Computed values

Q: What does N12 give for Al substituting for Ge in HfGe in Fm-3m (1 in 16)?
A: The N(E) within ~0.4 eV of EF is 0.294 states/eV per atom.

Q: What does OFR2 give for Mg12RhIn3 in P4/mmm?
A: The N(E) within ~0.4 eV of EF is 0.435 states/eV per atom.

Task: estimate the rev-vdW-DF2 result for Lu substituting for Y (next to 3 S and 3 Se) in Y8CSe3S4 in R-3m (1 in 16).
Answer: N(E) within ~0.4 eV of EF 0.344 states/eV per atom

Q: What does r²SCAN give for Ca2Ag4Zn3Al in C222 (remark: doubtful)?
A: The N(E) within ~0.4 eV of EF is 0.397 states/eV per atom.

Task: estimate the r2SCAN+SOC result for a TiV6Mo5(010) slab in Cmmm (6.5 Å film).
Answer: γ_surf 2.87 J/m^2

Q: What does r²SCAN give for a Cd2Hg3STe4(010) slab in Cm (9.0 Å film)?
A: The γ_surf is 0.18 J/m^2.

Task: estimate the GGA-PBEsol result for a TaIr8(100) slab in I4/mmm (8.2 Å film).
Answer: N(E) within ~0.2 eV of EF 1.208 states/eV per atom

Task: estimate the N12 result for the As_S defect in ordered Mg0.5Hg0.5S in I-42d (1 in 16) (remark: doubtful).
Answer: calculated widest gap in the density of states around EF 1.015 eV

Task: estimate the r²SCAN result for the V_Te[0] defect (next to 4 Hg) in CdHg2ZnTe4 in R3m (32-atom cell, from the pure elements).
Answer: E_form 1.68 eV

Task: estimate the HSE06+BSE result for a two-dimensional (2D) nanosheet of ordered MoSe1.5Te0.5 in C2/m (1 layer).
Answer: EB of the lowest-lying direct exciton 0.483 eV and lowest bright exciton energy 1.440 eV

Task: estimate the HISS result for ZrGe3O8 in P2 (remark: doubtful).
Answer: harmonic average of the effective mass of holes over crystal directions 1.961 m_0

Q: What does LDA give for the (11-20) surface of GeS in R3m (7.5 Å film) (remark: doubtful: it includes the strain energy of another functional's geometry)?
A: The γ_surf is 0.54 J/m^2.

Task: estimate the GGA-PBEsol result for a MgZn2Te3(100) slab in I-4m2 (10.9 Å film).
Answer: calculated minimum direct band gap 1.832 eV

Task: estimate the WC result for a La4Ag2O(001) slab in I4/mmm (15.1 Å film).
Answer: N(E) within ~0.2 eV of EF 0.921 states/eV per atom

Task: estimate the r²SCAN result for the Si_Ga defect in MnPdNiGa in I-4m2 (20% Si).
Answer: N(E) within ~0.4 eV of EF 0.386 states/eV per atom, degree of spin polarisation around EF -5.79 %, net spin magnetization integrated over the cell 22.56 Bohr magnetons and largest atomic spin magnetic moment 3.942 Bohr magnetons

Q: What does GGA-PBEsol give for the V_Cd[0] defect (site 2 of 3) in Cd3HgZn2Se6 in Cm (36-atom cell) (remark: doubtful)?
A: The net spin magnetization integrated over the cell is 0.366 Bohr magnetons and the largest atomic spin magnetic moment is 0.043 Bohr magnetons.